First-principles data

Within HSE06 on r²SCAN geometries, an O atom (bonded to 1 In and 2 Ga; 2.43 Å from the defect) at interstitial H (charge -1; as a hydroxyl; nearest metals Ga at 2.4 Å, Ga at 2.7 Å, In at 2.7 Å, Ga at 2.8 Å and Ga at 3.1 Å) in amorphous InGaZnO_x (In/Ga/Zn molar ratio 2/1/1) (remark: such values missed their lab check; a learned potential made the glass; the structure isn't a minimum in HSE06; it may ionize in a larger cell; metals trap two of the electrons, and in HSE06 such forms are almost never as stable as charge +1) is found to have a NQCC C_Q for ¹⁷O of 5.27 MHz. An O atom (bonded to 1 In and 2 Ga at 1.81 to 2.13 Å) in a-InGaZnO4 cooled at a rate of 270 × 10¹² K/s (melt-quench model no. 4, without defects) was studied in r²SCAN with semicore states (remark: such values missed their lab check; a learned potential made the glass), where its NQCC C_Q for ¹⁷O equals 4.38 MHz. Within LAK on r²SCAN geometries, an O atom (bonded to 1 In and 2 Ga; 2.53 Å from the defect) at interstitial H (charge +1; as a hydroxyl; nearest metals Ga at 2.5 Å, Ga at 2.5 Å, Ga at 2.7 Å, Ga at 2.7 Å and Ga at 2.8 Å) in amorphous In-Ga-Zn oxide (In:Ga:Zn = 1:4:1) (remark: such values missed their lab check; a learned potential made the glass) is found to have a NQCC C_Q for ¹⁷O of 5.16 MHz. An O atom (bonded to 4 In; 2.98 Å from the defect) (the lower in coupling of 2 such) at an O vacancy holding one H (charge +1; as H on metal; the missing O was bonded to 3 In; nearest metals In at 2.3 Å, In at 2.7 Å, In at 2.8 Å, In at 2.8 Å and In at 3.6 Å) in amorphous In2O3 was studied in HSE06 on r²SCAN geometries (remark: such values missed their lab check; a learned potential made the glass), where its NQCC C_Q for ¹⁷O equals 2.39 MHz. Within r²SCAN with semicore states, an O atom (bonded to 1 Ga and 3 Zn at 1.91 to 2.23 Å) in amorphous InGaZnO_x (In/Ga/Zn molar ratio 1/3/2) (melt-quench model no. 5, without defects) (remark: such values missed their lab check; a learned potential made the glass; the sign means little, as η is near 1) is found to have a NQCC C_Q for ¹⁷O of -2.00 MHz. An O atom (bonded to 3 Zn at 1.89 to 1.92 Å) in amorphous InGaZnO_x (In/Ga/Zn molar ratio 1/3/6) (melt-quench model no. 3, without defects) was studied in HSE06 on r²SCAN geometries (remark: such values missed their lab check; a learned potential made the glass), where its NQCC C_Q for ¹⁷O equals 3.04 MHz. Within r²SCAN with semicore states, an O atom (bonded to 1 In, 2 Ga and 1 Zn at 1.90 to 2.28 Å) in amorphous InGaZnO_x (In/Ga/Zn molar ratio 4/2/3) (melt-quench model no. 1, without defects) (remark: such values missed their lab check; a learned potential made the glass) is found to have a NQCC C_Q for ¹⁷O of 1.93 MHz. An O atom (bonded to 3 Ga; 3.83 Å from the defect) at an O vacancy (charge +2; the missing O was bonded to 3 Ga; nearest metals Ga at 2.0 Å, Ga at 2.2 Å, Ga at 2.3 Å, Ga at 3.2 Å and Ga at 3.9 Å) in amorphous In-Ga mixed oxide with a molar In-to-Ga ratio of 1:5 was studied in LAK on r²SCAN geometries (remark: such values missed their lab check; a learned potential made the glass), where its NQCC C_Q for ¹⁷O equals 4.86 MHz.